Computed values

K2Ba5Nb8O26 (C2/m), temperature: 1600 / PET-MAD, by heating in classical dynamics / onset temperature of the first change in average crystal symmetry in MD heating runs using a universal machine-learning potential 350 K
ScRh3Ge2 (scandium rhodium germanide) (Imma), temperature: 1600 / PET-MAD, by heating in classical dynamics / onset temperature of the first change in average crystal symmetry in MD heating runs using a universal machine-learning potential 450 K
Ba2SrUO6 (Fm-3m), temperature: 2400 / PET-OMat, by heating in classical dynamics / onset temperature of the first change in average crystal symmetry in MD heating runs using a universal machine-learning potential 675 K